Calculated properties

Compound, System, Functional, Remark, F–Zr bond length to the adsorbate [angstrom]
(2×1)-reconstructed Si(100) surface with each dimer atom capped by one F, "surface F atom (bonded to Zr of the adsorbate; 0.5 Å above the adsorbate-free surface's top heavy atom) beside reacted ZrCp(NMe2)3 (split into C9H17FN2Zr (with F from the slab, on F) and C2H6N (on Si)), coverage 0.85 per nm²", r²SCAN+rVV10, other products may be lower, 2.05